Relaxed structures from a DFT study of an adlayer of HCOO on Ir(100)

They can include metastable forms and reference structures, such as a clean host or a free molecule. Learned potentials proposed many of the starting structures, and made any amorphous part.

A slab (C12H12Ir80O24), relaxed in rev-vdW-DF2 with the first 48 atoms held:
128
Lattice="10.9144 0 0 0 10.9144 0 0 0 25" pbc="T T F"
Ir 0 0 6
Ir 2.729 0 6
Ir 5.457 0 6
Ir 8.186 0 6
Ir 0 2.729 6
Ir 2.729 2.729 6
Ir 5.457 2.729 6
Ir 8.186 2.729 6
Ir 0 5.457 6
Ir 2.729 5.457 6
Ir 5.457 5.457 6
Ir 8.186 5.457 6
Ir 0 8.186 6
Ir 2.729 8.186 6
Ir 5.457 8.186 6
Ir 8.186 8.186 6
Ir 1.364 1.364 7.929
Ir 4.093 1.364 7.929
Ir 6.822 1.364 7.929
Ir 9.55 1.364 7.929
Ir 1.364 4.093 7.929
Ir 4.093 4.093 7.929
Ir 6.822 4.093 7.929
Ir 9.55 4.093 7.929
Ir 1.364 6.822 7.929
Ir 4.093 6.822 7.929
Ir 6.822 6.822 7.929
Ir 9.55 6.822 7.929
Ir 1.364 9.55 7.929
Ir 4.093 9.55 7.929
Ir 6.822 9.55 7.929
Ir 9.55 9.55 7.929
Ir 0 0 9.859
Ir 2.729 0 9.859
Ir 5.457 0 9.859
Ir 8.186 0 9.859
Ir 0 2.729 9.859
Ir 2.729 2.729 9.859
Ir 5.457 2.729 9.859
Ir 8.186 2.729 9.859
Ir 0 5.457 9.859
Ir 2.729 5.457 9.859
Ir 5.457 5.457 9.859
Ir 8.186 5.457 9.859
Ir 0 8.186 9.859
Ir 2.729 8.186 9.859
Ir 5.457 8.186 9.859
Ir 8.186 8.186 9.859
Ir 1.366 1.357 11.811
Ir 4.098 1.383 11.819
Ir 6.823 1.357 11.811
Ir 9.555 1.383 11.819
Ir 1.369 4.074 11.819
Ir 4.095 4.099 11.811
Ir 6.826 4.074 11.819
Ir 9.552 4.099 11.811
Ir 1.36 6.84 11.819
Ir 4.091 6.815 11.811
Ir 6.817 6.84 11.819
Ir 9.548 6.815 11.811
Ir 4.088 9.531 11.819
Ir 9.546 9.531 11.819
Ir 1.363 9.556 11.811
Ir 6.82 9.556 11.811
Ir 2.708 0.006 13.649
Ir 8.165 0.006 13.649
Ir 5.436 5.45 13.649
Ir 10.894 5.45 13.649
Ir 2.749 5.463 13.649
Ir 8.207 5.463 13.649
Ir 0.021 10.907 13.649
Ir 5.478 10.907 13.649
Ir 0.047 2.707 13.725
Ir 2.775 2.749 13.724
Ir 5.504 2.707 13.724
Ir 8.233 2.749 13.725
Ir 2.682 8.206 13.724
Ir 5.41 8.164 13.724
Ir 8.139 8.206 13.725
Ir 10.867 8.164 13.725
O 4.147 2.537 15.359
O 9.605 2.537 15.359
O 1.419 2.918 15.359
O 6.876 2.918 15.36
O 1.31 7.994 15.358
O 6.767 7.994 15.359
O 4.038 8.376 15.359
O 9.495 8.376 15.359
O 2.969 0.087 15.69
O 8.426 0.086 15.69
O 0.24 5.368 15.69
O 5.698 5.368 15.69
O 2.488 5.543 15.69
O 7.946 5.543 15.69
O 5.217 10.826 15.69
O 10.674 10.826 15.69
C 4.093 -0.001 16.269
C 1.364 5.455 16.269
C 6.822 5.455 16.269
C 9.55 10.913 16.269
H 0.97 1.205 16.47
H 6.427 1.204 16.47
C 1.501 2.155 16.517
C 6.958 2.154 16.517
C 4.229 3.3 16.517
C 9.686 3.299 16.518
H 3.699 4.25 16.47
H 9.155 4.249 16.471
H 4.487 6.662 16.469
H 9.945 6.662 16.469
C 3.956 7.612 16.517
C 9.414 7.611 16.517
C 1.228 8.757 16.517
C 6.685 8.756 16.517
H 1.759 9.707 16.469
H 7.216 9.706 16.47
H 4.093 -0.001 17.371
O 2.142 2.57 17.448
O 7.6 2.568 17.448
O 4.871 2.884 17.448
O 10.328 2.884 17.449
H 1.364 5.455 17.371
H 6.822 5.453 17.371
O 3.314 8.026 17.448
O 8.771 8.024 17.448
O 0.585 8.343 17.447
O 6.043 8.341 17.448
H 9.55 10.912 17.371

A slab (C12H12Ir80O24), relaxed in rev-vdW-DF2 with the first 48 atoms held:
128
Lattice="10.9144 0 0 0 10.9144 0 0 0 25" pbc="T T F"
Ir 0 0 6
Ir 2.729 0 6
Ir 5.457 0 6
Ir 8.186 0 6
Ir 0 2.729 6
Ir 2.729 2.729 6
Ir 5.457 2.729 6
Ir 8.186 2.729 6
Ir 0 5.457 6
Ir 2.729 5.457 6
Ir 5.457 5.457 6
Ir 8.186 5.457 6
Ir 0 8.186 6
Ir 2.729 8.186 6
Ir 5.457 8.186 6
Ir 8.186 8.186 6
Ir 1.364 1.364 7.929
Ir 4.093 1.364 7.929
Ir 6.822 1.364 7.929
Ir 9.55 1.364 7.929
Ir 1.364 4.093 7.929
Ir 4.093 4.093 7.929
Ir 6.822 4.093 7.929
Ir 9.55 4.093 7.929
Ir 1.364 6.822 7.929
Ir 4.093 6.822 7.929
Ir 6.822 6.822 7.929
Ir 9.55 6.822 7.929
Ir 1.364 9.55 7.929
Ir 4.093 9.55 7.929
Ir 6.822 9.55 7.929
Ir 9.55 9.55 7.929
Ir 0 0 9.859
Ir 2.729 0 9.859
Ir 5.457 0 9.859
Ir 8.186 0 9.859
Ir 0 2.729 9.859
Ir 2.729 2.729 9.859
Ir 5.457 2.729 9.859
Ir 8.186 2.729 9.859
Ir 0 5.457 9.859
Ir 2.729 5.457 9.859
Ir 5.457 5.457 9.859
Ir 8.186 5.457 9.859
Ir 0 8.186 9.859
Ir 2.729 8.186 9.859
Ir 5.457 8.186 9.859
Ir 8.186 8.186 9.859
Ir 1.363 1.359 11.812
Ir 4.091 1.383 11.818
Ir 6.82 1.359 11.812
Ir 9.548 1.383 11.818
Ir 1.362 4.074 11.818
Ir 4.091 4.098 11.812
Ir 6.819 4.074 11.818
Ir 9.549 4.098 11.812
Ir 1.362 6.84 11.818
Ir 4.091 6.817 11.812
Ir 6.819 6.84 11.818
Ir 9.549 6.817 11.812
Ir 4.091 9.532 11.818
Ir 9.548 9.532 11.818
Ir 1.363 9.555 11.812
Ir 6.82 9.555 11.812
Ir 2.696 0 13.643
Ir 8.153 0 13.643
Ir 5.424 5.457 13.643
Ir 10.882 5.457 13.643
Ir 0.006 0 13.65
Ir 5.464 0 13.65
Ir 0.035 2.719 13.727
Ir 2.763 2.739 13.727
Ir 5.492 2.719 13.727
Ir 8.221 2.739 13.727
Ir 2.735 5.457 13.65
Ir 8.192 5.457 13.65
Ir 0.035 8.196 13.727
Ir 2.764 8.176 13.727
Ir 5.492 8.196 13.727
Ir 8.221 8.176 13.727
O 4.125 2.548 15.363
O 9.583 2.548 15.363
O 1.397 2.909 15.363
O 6.854 2.909 15.363
O 1.397 8.006 15.363
O 6.854 8.006 15.363
O 4.126 8.366 15.362
O 9.583 8.366 15.363
O 2.866 0 15.685
O 5.118 0 15.688
O 8.323 0 15.685
O 10.575 0 15.688
O 0.138 5.457 15.685
O 2.39 5.457 15.688
O 5.595 5.458 15.685
O 7.847 5.457 15.688
C 3.992 0 16.267
C 9.449 0 16.267
C 1.263 5.457 16.267
C 6.72 5.458 16.267
H 0.911 1.209 16.476
H 6.368 1.21 16.476
C 1.48 2.136 16.515
C 6.937 2.136 16.515
C 4.208 3.321 16.515
C 9.665 3.321 16.515
H 3.639 4.248 16.477
H 9.097 4.248 16.476
H 3.639 6.667 16.477
H 9.097 6.666 16.476
C 4.208 7.593 16.515
C 9.666 7.593 16.515
C 1.48 8.779 16.515
C 6.937 8.779 16.515
H 0.91 9.705 16.477
H 6.368 9.705 16.477
H 3.986 0 17.369
H 9.443 -0.001 17.369
O 2.168 2.51 17.43
O 7.625 2.51 17.43
O 4.897 2.947 17.43
O 10.354 2.947 17.43
H 1.257 5.457 17.369
H 6.714 5.459 17.369
O 4.898 7.967 17.43
O 10.355 7.966 17.43
O 2.169 8.405 17.43
O 7.626 8.405 17.43

A slab (C12H12Ir80O24), relaxed in rev-vdW-DF2 with the first 48 atoms held:
128
Lattice="10.9144 0 0 0 10.9144 0 0 0 25" pbc="T T F"
Ir 0 0 6
Ir 2.729 0 6
Ir 5.457 0 6
Ir 8.186 0 6
Ir 0 2.729 6
Ir 2.729 2.729 6
Ir 5.457 2.729 6
Ir 8.186 2.729 6
Ir 0 5.457 6
Ir 2.729 5.457 6
Ir 5.457 5.457 6
Ir 8.186 5.457 6
Ir 0 8.186 6
Ir 2.729 8.186 6
Ir 5.457 8.186 6
Ir 8.186 8.186 6
Ir 1.364 1.364 7.929
Ir 4.093 1.364 7.929
Ir 6.822 1.364 7.929
Ir 9.55 1.364 7.929
Ir 1.364 4.093 7.929
Ir 4.093 4.093 7.929
Ir 6.822 4.093 7.929
Ir 9.55 4.093 7.929
Ir 1.364 6.822 7.929
Ir 4.093 6.822 7.929
Ir 6.822 6.822 7.929
Ir 9.55 6.822 7.929
Ir 1.364 9.55 7.929
Ir 4.093 9.55 7.929
Ir 6.822 9.55 7.929
Ir 9.55 9.55 7.929
Ir 0 0 9.859
Ir 2.729 0 9.859
Ir 5.457 0 9.859
Ir 8.186 0 9.859
Ir 0 2.729 9.859
Ir 2.729 2.729 9.859
Ir 5.457 2.729 9.859
Ir 8.186 2.729 9.859
Ir 0 5.457 9.859
Ir 2.729 5.457 9.859
Ir 5.457 5.457 9.859
Ir 8.186 5.457 9.859
Ir 0 8.186 9.859
Ir 2.729 8.186 9.859
Ir 5.457 8.186 9.859
Ir 8.186 8.186 9.859
Ir 1.366 1.359 11.812
Ir 4.095 1.383 11.818
Ir 6.823 1.359 11.812
Ir 9.552 1.383 11.818
Ir 1.367 4.074 11.818
Ir 4.095 4.098 11.812
Ir 6.824 4.074 11.818
Ir 9.552 4.098 11.812
Ir 1.366 6.84 11.818
Ir 4.094 6.816 11.812
Ir 6.824 6.84 11.818
Ir 9.552 6.816 11.812
Ir 4.095 9.531 11.818
Ir 9.552 9.531 11.818
Ir 1.366 9.555 11.812
Ir 6.823 9.555 11.812
Ir 0.033 0 13.643
Ir 2.722 0 13.65
Ir 5.49 0 13.643
Ir 8.18 0 13.65
Ir 2.762 5.457 13.642
Ir 8.219 5.457 13.642
Ir 10.908 5.457 13.65
Ir 2.694 2.719 13.727
Ir 5.422 2.738 13.727
Ir 8.151 2.719 13.727
Ir 10.879 2.738 13.727
Ir 5.451 5.457 13.65
Ir 2.693 8.196 13.727
Ir 5.421 8.176 13.728
Ir 8.15 8.196 13.727
Ir 10.879 8.176 13.728
O 4.06 2.548 15.363
O 9.517 2.548 15.362
O 1.331 2.909 15.362
O 6.788 2.909 15.362
O 1.33 8.006 15.362
O 6.787 8.006 15.362
O 4.058 8.366 15.363
O 9.515 8.366 15.363
O 3.068 0.001 15.688
O 5.32 0.001 15.685
O 8.526 0.001 15.688
O 10.778 0.001 15.685
O 0.34 5.457 15.688
O 2.592 5.457 15.684
O 5.797 5.457 15.688
O 8.049 5.457 15.684
C 4.195 0.002 16.267
C 9.652 0.002 16.267
C 1.467 5.457 16.266
C 6.924 5.457 16.266
H 1.819 1.211 16.477
H 7.276 1.21 16.476
C 1.248 2.136 16.515
C 6.705 2.136 16.515
C 3.977 3.322 16.515
C 9.434 3.322 16.514
H 4.548 4.247 16.476
H 10.005 4.248 16.475
H 4.55 6.668 16.475
H 10.008 6.668 16.475
C 3.976 7.591 16.514
C 9.433 7.591 16.514
C 1.247 8.782 16.514
C 6.704 8.782 16.514
H 1.821 9.705 16.474
H 7.279 9.705 16.474
H 4.201 0.002 17.369
H 9.658 0.003 17.369
O 0.557 2.508 17.429
O 6.014 2.508 17.428
O 3.286 2.95 17.429
O 8.742 2.951 17.428
H 1.473 5.456 17.368
H 6.93 5.456 17.368
O 3.281 7.959 17.427
O 8.738 7.958 17.427
O 0.552 8.414 17.427
O 6.009 8.414 17.427

A slab (C12H12Ir80O24), relaxed in rev-vdW-DF2 with the first 48 atoms held:
128
Lattice="10.9144 0 0 0 10.9144 0 0 0 25" pbc="T T F"
Ir 0 0 6
Ir 2.729 0 6
Ir 5.457 0 6
Ir 8.186 0 6
Ir 0 2.729 6
Ir 2.729 2.729 6
Ir 5.457 2.729 6
Ir 8.186 2.729 6
Ir 0 5.457 6
Ir 2.729 5.457 6
Ir 5.457 5.457 6
Ir 8.186 5.457 6
Ir 0 8.186 6
Ir 2.729 8.186 6
Ir 5.457 8.186 6
Ir 8.186 8.186 6
Ir 1.364 1.364 7.929
Ir 4.093 1.364 7.929
Ir 6.822 1.364 7.929
Ir 9.55 1.364 7.929
Ir 1.364 4.093 7.929
Ir 4.093 4.093 7.929
Ir 6.822 4.093 7.929
Ir 9.55 4.093 7.929
Ir 1.364 6.822 7.929
Ir 4.093 6.822 7.929
Ir 6.822 6.822 7.929
Ir 9.55 6.822 7.929
Ir 1.364 9.55 7.929
Ir 4.093 9.55 7.929
Ir 6.822 9.55 7.929
Ir 9.55 9.55 7.929
Ir 0 0 9.859
Ir 2.729 0 9.859
Ir 5.457 0 9.859
Ir 8.186 0 9.859
Ir 0 2.729 9.859
Ir 2.729 2.729 9.859
Ir 5.457 2.729 9.859
Ir 8.186 2.729 9.859
Ir 0 5.457 9.859
Ir 2.729 5.457 9.859
Ir 5.457 5.457 9.859
Ir 8.186 5.457 9.859
Ir 0 8.186 9.859
Ir 2.729 8.186 9.859
Ir 5.457 8.186 9.859
Ir 8.186 8.186 9.859
Ir 1.337 1.339 11.768
Ir 4.114 1.369 11.827
Ir 9.512 1.371 11.774
Ir 1.346 4.08 11.764
Ir 4.097 4.091 11.828
Ir 6.803 4.064 11.846
Ir 9.524 4.115 11.784
Ir 1.379 6.814 11.81
Ir 6.803 6.817 11.786
Ir 9.549 9.535 11.79
Ir 4.082 9.568 11.842
Ir 6.79 9.56 11.825
Ir 6.81 1.372 11.86
Ir 9.577 6.84 11.859
Ir 4.085 6.855 11.859
Ir 1.352 9.502 11.873
Ir 2.726 0.02 13.647
Ir 10.912 0.005 13.612
Ir 0.03 2.721 13.574
Ir 2.672 2.738 13.602
Ir 0.015 5.428 13.644
Ir 2.747 5.449 13.64
Ir 8.214 5.471 13.636
Ir 8.2 8.207 13.629
Ir 8.199 10.913 13.641
Ir 8.234 2.737 13.714
Ir 5.455 5.465 13.662
Ir 5.511 8.191 13.737
Ir 5.454 10.899 13.733
Ir 5.322 2.767 13.84
Ir 2.701 8.187 13.78
Ir 10.789 8.15 13.926
O 9.681 2.618 15.311
O 6.921 3.023 15.3
O 4.12 7.939 15.293
O 1.36 8.566 15.327
O 7.067 8.278 15.381
O 1.836 2.503 15.54
O 10.742 0.126 15.625
O 2.49 0.36 15.633
O 0.338 5.005 15.644
O 2.586 5.132 15.646
O 5.747 0.061 15.717
O 4.442 2.438 15.685
O 7.997 5.523 15.661
O 5.742 5.646 15.691
O 9.853 7.525 15.661
O 8.501 10.868 15.691
C 9.642 0.06 16.238
C 2.031 1.412 16.164
C 1.474 4.933 16.211
C 6.884 5.627 16.253
H 7.439 1.421 16.517
C 7.07 2.453 16.54
C 9.79 3.192 16.56
C 4.125 7.553 16.615
C 7.459 8.553 16.649
C 1.543 9.113 16.597
H 9.172 4.089 16.706
H 4.597 4.264 16.675
H 8.537 8.724 16.709
C 4.271 3.222 16.757
C 10.306 7.064 16.839
H 2.587 9.395 16.754
C 5.187 10.808 16.906
H 0.479 6.994 16.959
H 5.12 7.711 17.059
H 1.768 1.378 17.229
O 3.141 7.173 17.192
O 4.254 10.102 17.223
H 9.683 0.085 17.339
H 1.488 4.697 17.287
H 6.913 5.73 17.349
O 10.484 2.677 17.401
O 0.644 9.247 17.383
O 6.825 3.092 17.534
O 6.719 8.546 17.604
H 5.732 0.485 17.672
O 9.519 6.75 17.709
O 3.754 2.746 17.753

A slab (C13H13Ir80O26), relaxed in rev-vdW-DF2 with the first 48 atoms held:
132
Lattice="10.9144 0 0 0 10.9144 0 0 0 25" pbc="T T F"
Ir 0 0 6
Ir 2.729 0 6
Ir 5.457 0 6
Ir 8.186 0 6
Ir 0 2.729 6
Ir 2.729 2.729 6
Ir 5.457 2.729 6
Ir 8.186 2.729 6
Ir 0 5.457 6
Ir 2.729 5.457 6
Ir 5.457 5.457 6
Ir 8.186 5.457 6
Ir 0 8.186 6
Ir 2.729 8.186 6
Ir 5.457 8.186 6
Ir 8.186 8.186 6
Ir 1.364 1.364 7.929
Ir 4.093 1.364 7.929
Ir 6.822 1.364 7.929
Ir 9.55 1.364 7.929
Ir 1.364 4.093 7.929
Ir 4.093 4.093 7.929
Ir 6.822 4.093 7.929
Ir 9.55 4.093 7.929
Ir 1.364 6.822 7.929
Ir 4.093 6.822 7.929
Ir 6.822 6.822 7.929
Ir 9.55 6.822 7.929
Ir 1.364 9.55 7.929
Ir 4.093 9.55 7.929
Ir 6.822 9.55 7.929
Ir 9.55 9.55 7.929
Ir 0 0 9.859
Ir 2.729 0 9.859
Ir 5.457 0 9.859
Ir 8.186 0 9.859
Ir 0 2.729 9.859
Ir 2.729 2.729 9.859
Ir 5.457 2.729 9.859
Ir 8.186 2.729 9.859
Ir 0 5.457 9.859
Ir 2.729 5.457 9.859
Ir 5.457 5.457 9.859
Ir 8.186 5.457 9.859
Ir 0 8.186 9.859
Ir 2.729 8.186 9.859
Ir 5.457 8.186 9.859
Ir 8.186 8.186 9.859
Ir 1.36 1.368 11.818
Ir 4.107 1.36 11.821
Ir 6.823 1.356 11.829
Ir 1.383 4.09 11.803
Ir 4.093 4.091 11.835
Ir 6.796 4.093 11.81
Ir 9.549 4.086 11.772
Ir 1.371 6.803 11.79
Ir 4.098 6.806 11.822
Ir 6.812 6.849 11.836
Ir 9.548 6.829 11.796
Ir 4.13 9.541 11.788
Ir 1.365 9.562 11.789
Ir 9.544 1.337 11.875
Ir 9.543 9.55 11.864
Ir 6.85 9.573 11.897
Ir 2.663 0.004 13.631
Ir 0.006 2.735 13.644
Ir 8.184 2.779 13.637
Ir 8.19 5.482 13.62
Ir 10.901 5.452 13.618
Ir 0.001 8.147 13.646
Ir 2.726 8.207 13.599
Ir 2.716 2.724 13.676
Ir 5.44 2.715 13.688
Ir 2.736 5.475 13.697
Ir 5.468 5.462 13.709
Ir 8.222 8.14 13.734
Ir 5.409 8.154 13.7
Ir 0.04 10.871 13.719
Ir 5.426 10.88 13.753
Ir 8.282 0.042 13.894
O 3.923 0.028 15.241
O 6.873 10.578 15.315
O 9.171 0.942 15.536
O 5.636 2.188 15.588
O 2.82 2.909 15.636
O 0.005 3.02 15.65
O 7.994 3.174 15.638
O 8.265 5.375 15.646
O 2.498 5.656 15.643
O 0.359 7.895 15.621
O 2.53 8.412 15.591
O 5.313 8.474 15.649
O 5.447 5.06 15.67
O 10.872 5.265 15.651
O 8.037 8.017 15.684
O 0.617 10.772 15.665
C 0.003 4.144 16.235
C 8.13 4.265 16.241
H 4.136 6.909 16.234
C 1.456 8.124 16.199
H 1.652 1.334 16.271
C 2.19 2.224 16.616
H 6.479 6.622 16.59
H 9.715 7.166 16.599
C 4.604 7.827 16.607
C 7.233 10.172 16.624
C 3.914 10.738 16.63
H 8.306 9.941 16.653
C 8.755 1.333 16.764
C 5.35 2.559 16.848
C 5.932 5.686 16.764
C 8.694 7.504 16.782
C 0.087 10.485 16.855
H 7.678 1.324 16.989
H 4.498 3.231 16.974
C 2.687 5.385 16.954
H 4.942 10.741 17.035
O 10.083 9.728 17.092
H 3.589 4.815 17.208
O 2.903 10.592 17.245
H 0.051 4.134 17.336
H 8.117 4.256 17.345
H 1.488 8.091 17.298
O 9.58 1.706 17.576
O 6.498 10.173 17.561
H 0.652 0.076 17.659
O 4.54 8.233 17.738
O 5.998 2.108 17.768
O 2.271 2.614 17.759
O 1.907 5.811 17.777
O 8.113 7.481 17.836
O 5.765 5.19 17.856

A slab (C13H13Ir80O26), relaxed in rev-vdW-DF2 with the first 48 atoms held:
132
Lattice="10.9144 0 0 0 10.9144 0 0 0 25" pbc="T T F"
Ir 0 0 6
Ir 2.729 0 6
Ir 5.457 0 6
Ir 8.186 0 6
Ir 0 2.729 6
Ir 2.729 2.729 6
Ir 5.457 2.729 6
Ir 8.186 2.729 6
Ir 0 5.457 6
Ir 2.729 5.457 6
Ir 5.457 5.457 6
Ir 8.186 5.457 6
Ir 0 8.186 6
Ir 2.729 8.186 6
Ir 5.457 8.186 6
Ir 8.186 8.186 6
Ir 1.364 1.364 7.929
Ir 4.093 1.364 7.929
Ir 6.822 1.364 7.929
Ir 9.55 1.364 7.929
Ir 1.364 4.093 7.929
Ir 4.093 4.093 7.929
Ir 6.822 4.093 7.929
Ir 9.55 4.093 7.929
Ir 1.364 6.822 7.929
Ir 4.093 6.822 7.929
Ir 6.822 6.822 7.929
Ir 9.55 6.822 7.929
Ir 1.364 9.55 7.929
Ir 4.093 9.55 7.929
Ir 6.822 9.55 7.929
Ir 9.55 9.55 7.929
Ir 0 0 9.859
Ir 2.729 0 9.859
Ir 5.457 0 9.859
Ir 8.186 0 9.859
Ir 0 2.729 9.859
Ir 2.729 2.729 9.859
Ir 5.457 2.729 9.859
Ir 8.186 2.729 9.859
Ir 0 5.457 9.859
Ir 2.729 5.457 9.859
Ir 5.457 5.457 9.859
Ir 8.186 5.457 9.859
Ir 0 8.186 9.859
Ir 2.729 8.186 9.859
Ir 5.457 8.186 9.859
Ir 8.186 8.186 9.859
Ir 1.355 1.37 11.817
Ir 4.104 1.362 11.816
Ir 6.805 1.359 11.822
Ir 1.387 4.094 11.799
Ir 4.105 4.093 11.834
Ir 9.552 4.089 11.78
Ir 1.375 6.808 11.789
Ir 4.099 6.808 11.819
Ir 6.815 6.84 11.837
Ir 9.555 6.836 11.793
Ir 4.122 9.537 11.784
Ir 1.362 9.564 11.783
Ir 9.543 9.557 11.847
Ir 9.524 1.365 11.877
Ir 6.827 4.07 11.855
Ir 6.837 9.564 11.879
Ir 2.649 0.004 13.631
Ir 0.035 2.751 13.644
Ir 8.202 5.49 13.626
Ir 10.91 5.467 13.614
Ir 0.004 8.161 13.642
Ir 2.721 8.208 13.601
Ir 2.721 2.723 13.67
Ir 5.431 2.713 13.698
Ir 2.739 5.48 13.693
Ir 5.478 5.459 13.709
Ir 5.401 8.148 13.701
Ir 8.226 8.148 13.721
Ir 0.036 10.882 13.703
Ir 5.402 10.882 13.74
Ir 8.204 2.767 13.767
Ir 8.274 10.849 13.799
O 3.896 0.013 15.246
O 8.892 1.332 15.238
O 6.867 10.562 15.245
O 5.596 2.155 15.6
O 2.821 2.938 15.63
O 0.004 5.307 15.645
O 2.546 5.644 15.641
O 8.369 5.554 15.649
O 0.323 8.002 15.634
O 2.514 8.421 15.596
O 5.307 8.484 15.646
O 0.414 0.083 15.679
O 0.009 3.06 15.657
O 5.425 5.104 15.672
O 8.018 8.094 15.682
O 7.812 3.425 15.763
C 0.028 4.188 16.233
C 1.426 8.21 16.21
H 1.67 1.358 16.269
C 8.135 4.501 16.311
H 4.119 6.943 16.265
C 8.514 1.528 16.621
C 2.193 2.258 16.609
H 6.473 6.648 16.598
C 4.599 7.861 16.618
H 8.322 10.079 16.612
C 7.23 10.235 16.566
C 3.848 10.734 16.633
H 9.705 7.346 16.667
H 7.445 1.444 16.848
C 5.283 2.587 16.834
C 5.912 5.72 16.767
C 8.658 7.617 16.803
H 4.518 3.361 16.894
C 10.884 10.646 16.877
C 2.668 5.447 16.97
O 10.012 9.839 17.138
H 4.864 10.741 17.064
O 2.814 10.591 17.213
H 0.081 4.188 17.334
H 3.546 4.871 17.292
H 1.451 8.231 17.308
O 9.376 1.757 17.418
H 8.195 4.552 17.412
O 6.492 10.227 17.5
H 0.544 0.247 17.669
O 2.247 2.665 17.75
O 1.867 5.927 17.743
O 4.546 8.285 17.744
O 5.827 2.088 17.797
O 8.038 7.558 17.835
O 5.736 5.226 17.861

A slab (C13H13Ir80O26), relaxed in rev-vdW-DF2 with the first 48 atoms held:
132
Lattice="10.9144 0 0 0 10.9144 0 0 0 25" pbc="T T F"
Ir 0 0 6
Ir 2.729 0 6
Ir 5.457 0 6
Ir 8.186 0 6
Ir 0 2.729 6
Ir 2.729 2.729 6
Ir 5.457 2.729 6
Ir 8.186 2.729 6
Ir 0 5.457 6
Ir 2.729 5.457 6
Ir 5.457 5.457 6
Ir 8.186 5.457 6
Ir 0 8.186 6
Ir 2.729 8.186 6
Ir 5.457 8.186 6
Ir 8.186 8.186 6
Ir 1.364 1.364 7.929
Ir 4.093 1.364 7.929
Ir 6.822 1.364 7.929
Ir 9.55 1.364 7.929
Ir 1.364 4.093 7.929
Ir 4.093 4.093 7.929
Ir 6.822 4.093 7.929
Ir 9.55 4.093 7.929
Ir 1.364 6.822 7.929
Ir 4.093 6.822 7.929
Ir 6.822 6.822 7.929
Ir 9.55 6.822 7.929
Ir 1.364 9.55 7.929
Ir 4.093 9.55 7.929
Ir 6.822 9.55 7.929
Ir 9.55 9.55 7.929
Ir 0 0 9.859
Ir 2.729 0 9.859
Ir 5.457 0 9.859
Ir 8.186 0 9.859
Ir 0 2.729 9.859
Ir 2.729 2.729 9.859
Ir 5.457 2.729 9.859
Ir 8.186 2.729 9.859
Ir 0 5.457 9.859
Ir 2.729 5.457 9.859
Ir 5.457 5.457 9.859
Ir 8.186 5.457 9.859
Ir 0 8.186 9.859
Ir 2.729 8.186 9.859
Ir 5.457 8.186 9.859
Ir 8.186 8.186 9.859
Ir 1.361 1.371 11.813
Ir 4.102 1.358 11.82
Ir 6.811 1.355 11.822
Ir 1.384 4.088 11.809
Ir 4.082 4.081 11.847
Ir 6.796 4.092 11.814
Ir 9.548 4.092 11.773
Ir 1.378 6.802 11.797
Ir 4.098 6.798 11.824
Ir 6.82 6.849 11.832
Ir 9.56 6.835 11.796
Ir 4.123 9.532 11.787
Ir 1.361 9.561 11.778
Ir 9.526 1.353 11.871
Ir 6.851 9.569 11.888
Ir 9.541 9.566 11.86
Ir 10.912 2.748 13.637
Ir 8.168 2.781 13.648
Ir 0.015 5.471 13.627
Ir 8.207 5.492 13.615
Ir 0.004 8.169 13.636
Ir 2.72 8.177 13.605
Ir 2.657 10.892 13.613
Ir 2.693 2.717 13.719
Ir 5.421 2.72 13.682
Ir 2.725 5.467 13.728
Ir 5.489 5.465 13.701
Ir 5.416 8.15 13.693
Ir 8.23 8.145 13.728
Ir 0.035 10.906 13.699
Ir 5.449 10.883 13.737
Ir 8.289 0.035 13.902
O 3.941 10.858 15.188
O 6.889 10.524 15.308
O 9.034 1.054 15.546
O 0.632 0.191 15.621
O 5.542 2.162 15.582
O 10.795 3.011 15.631
O 7.839 3.248 15.63
O 10.896 5.262 15.639
O 8.3 5.414 15.642
O 0.299 8.141 15.619
O 2.509 8.455 15.584
O 5.324 8.476 15.641
O 2.641 2.354 15.692
O 5.526 5.156 15.661
O 2.856 5.317 15.702
O 8.106 8.042 15.689
C 10.799 4.136 16.217
C 8.064 4.321 16.236
H 4.111 6.939 16.196
C 1.401 8.364 16.196
H 6.521 6.699 16.648
H 9.773 7.136 16.576
C 4.586 7.847 16.584
C 7.254 10.15 16.632
C 3.92 10.725 16.57
C 8.529 1.431 16.75
H 4.531 3.559 16.722
H 8.339 9.98 16.674
C 5.154 2.661 16.764
C 5.947 5.773 16.787
C 8.771 7.521 16.774
C 0.11 10.834 16.815
H 7.447 1.354 16.914
C 2.312 2.503 16.965
C 2.588 5.66 16.973
H 4.936 10.764 16.994
O 10.174 10.012 17.094
O 2.898 10.59 17.179
H 10.641 4.135 17.304
H 8.044 4.312 17.34
H 1.403 8.569 17.272
O 1.68 6.348 17.383
O 1.804 3.461 17.519
H 0.609 0.528 17.591
H 2.597 1.614 17.552
O 9.29 1.852 17.599
H 3.371 5.257 17.644
O 6.504 10.129 17.555
O 4.513 8.245 17.718
O 5.515 2.113 17.785
O 8.221 7.535 17.846
O 5.712 5.275 17.867
